Simulation summary

## tetragonal TaNO (space group I4<sub>1</sub>md), (001) in-plane biaxial strain of +0.75%
PBEsol results
strain energy per atom: 1.705 meV atom⁻¹
average in-plane stress (tensile positive): 2.817 GPa

## rhombohedral TiSn<sub>3</sub>S<sub>8</sub> (space group R-3m)
PET-MAD-S 1.6 (machine-learned potential) results
Hill shear modulus: 28.26 GPa
Hill Young's modulus E<sub>H</sub>: 70.60 GPa
second-order elastic constant C<sub>11</sub>: 88.07 GPa
second-order elastic constant C<sub>12</sub>: 28.85 GPa
second-order elastic constant C<sub>13</sub>: 23.03 GPa
second-order elastic constant C<sub>33</sub>: 96.47 GPa